Computed values

Calculations on FeSnPb (space group Ima2) (using the RuSnPb cell parameters) with r2SCAN yield a net magnetization of 0.75 μB per atom. With r2SCAN, we obtain for HfTi$_{2}$CrC$_{4}$ (space group C2/m) a net magnetization of 0.23 μB per atom. With PBEsol, we obtain for Mn$_{3}$CdO$_{4}$ (space group Pmmm) (remark: not the ground state) a net magnetization of 1.84 μB per atom. When unstrained RhFe (CsCl-type, Pm-3m) is measured, the saturation moment per atom is 1.85 μB (polycrystal, 52.0 at.% Rh; high-temperature ferromagnetic phase, extrapolated to 0 K, magnetization). With WC, we obtain for B2 RhFe (space group Pm$\bar{3}$m) (using the RhGa cell parameters) a net magnetization of 2.11 μB per atom.